DFT results

At the TASK on r2SCAN geometries level, Pmc21 MgZnO2 doped with 2.6×10^21 cm^-3 Si on Mg sites (12.5% substitution) (ordered alloy, periodic array of neutral dopants, at the undoped r2SCAN lattice, no spin-orbit coupling) (remark: the same calculation in HSE06 missed its lab check) shows a computed change in the band gap (undoped host with as many electrons in jellium) of -0.345 eV, a rise of the absorption edge (undoped host with as many electrons in jellium) of 1.880 eV, an optical effective mass (undoped host with as many electrons in jellium) of 0.714 m_e and a unscreened plasma energy (undoped host with as many electrons in jellium) of 3.20 eV.
According to r2SCAN-D4//ωB97X-D3(BJ), the encounter complex of RhCl(PF3) and H2S en route to the oxidative-addition product RhH(SH)Cl(PF3) in the gas phase (triplet) (remark: not checked against measurements) has an enthalpy at 298 K relative to the separated reactants of -80.9 kJ/mol.
According to rev-vdW-DF2, the band of the symmetric N-C stretch of CH3 bonded to N (one mode per cell) at the reacting site before the step NMe2* + H* → HNMe2 (earlier: HNMe2 dissociates at a bond to H) on clean Ir(111) surface (1.0 nm² cell) (remark: such values missed their lab check in r2SCAN+rVV10) has a harmonic wavenumber of 894 cm-1.
According to r2SCAN+rVV10, an F atom (bonded to C, and to Hf of the surface) of intact adsorbed CF4 on fluorinated monoclinic HfO2(001), with 7.6 bridging F per nm² (coverage 0.95 per nm²) (remark: one of several forms of this termination; the surface is metastable, as it has a lower form) has a bond length F-C of 1.36 Å, a bond length F-Hf (to the surface) of 2.55 Å and a height above the adsorbate-free surface's top heavy atom of 1.2 Å.
According to ωB97M-V//ωB97X-D3(BJ), gaseous Ti(vinyl)(NMe2)3 (name: tris(dimethylamido)(vinyl)titanium) has a N 2p share of the orbital emptied by vertical ionization of 66 %, a H 1s share of the orbital emptied by vertical ionization of 16 %, a Ti 3d share of the orbital emptied by vertical ionization of 10 %, a C 2p share of the orbital emptied by vertical ionization of 7 % and a root-mean-square radius of the orbital emptied by vertical ionization of 1.7 Å.
According to r2SCAN meta-GGA, aluminum antimonide (space group F-43m) (in tension along [100], other stresses relaxed) has a volume change (at 1% tensile strain) of 0.4 %, a volume change (at 2.5% tensile strain) of 0.9 %, a volume change (at 5% tensile strain) of 2.0 %, a volume change (at 7.5% tensile strain) of 3.0 %, a volume change (at 10% tensile strain) of 4.2 % and a volume change (at 12.5% tensile strain) of 5.5 %.
At the r2SCAN meta-GGA level, boron substituting for magnesium neighboring nitrogen substituting for oxygen in rocksalt magnesium oxide (charge -2, C4v symmetry, local vibrational mode: the only one, mainly a stretch of B-N) (remark: its lab check passed, but had no case like this) shows a harmonic wavenumber of 1430 cm-1, a harmonic wavenumber (¹⁵N in place of ¹⁴N at the defect's N) of 1405 cm-1 and a harmonic wavenumber (¹⁰B in place of ¹¹B at the defect's B) of 1463 cm-1.
According to DFT (PBEsol), In migration along a Σ3 [1-10](112) symmetric tilt boundary of bcc-Mo (remark: the same calculation in r2SCAN missed its lab check) has an activation energy including any defect formation (along [1-10]) of 3.79 eV, an activation energy including any defect formation (along [11-1]) of 3.53 eV, an activation energy in the easiest direction minus the bulk's of -0.41 eV and an activation energy in the easiest direction minus the bulk's, plus the segregation energy of -0.61 eV.
According to rev-vdW-DF2, the band of the bend of OH bonded to Hf and Si (one mode per cell) at the reacting site after the step Hf-O-H* + SiH3(NiPr2) → Hf-O-SiH3* + HNiPr2 (earlier: HfCl4 binds at O-H and loses Cl as HCl, then H2O replaces the grafted group's Cl with OH, releasing HCl (three times)) on hydroxylated (101) face of α-cristobalite SiO2 with 4.9 OH nm⁻² present as single silanols (1.6 nm² cell) (remark: not checked against measurements; the product may have lower forms) has an infrared intensity (per cell, field normal to the surface) of 8.6 km/mol.
According to PBEsol on HSE06 geometries, gallium on a lattice site neighboring nitrogen on a lattice site in diamond-cubic germanium (at the measured lattice, charge -1, spin 1/2, about C3v symmetry, nucleus: Ge with 4 Ge at 2.45 to 2.46 Å, 8.27 Å from the atom with the most spin, mean of 6 alike) (remark: the cell is far too small for this state; sensitive to the k-mesh) has a net spin on the atom (in its Voronoi cell) of 0.009 electrons.
At the r2SCAN on r2SCAN+rVV10 geometries level, an F atom (bonded to C; F-C 1.36 Å; one of 2 alike) of intact adsorbed hexafluorobutadiene on clean (10-10) surface of GaN (coverage 1.01 per nm²) shows a Bader charge of F (ground state) of -0.65 e, a Bader charge of F (with the core hole, counting its charge) of 0.06 e and an adsorbate's gain of Bader electrons with the core hole (which overstates the charge transfer) of 0.45.
According to optB88-vdW on rev-vdW-DF2 geometries, an ordered monolayer of the phosphonic acid C10H6F17O3P (R-PO(OH)2 → RPO3H* + ½ H2, R = 1H,1H,2H,2H-perfluorodecyl) on bare (110) surface of NiAl (2.47 molecules per nm², 2 per cell) (remark: this kind of calculation missed its lab check; such changes were mostly too negative; noisy by about 0.05 eV) has a change in work function on coating of -0.25 eV.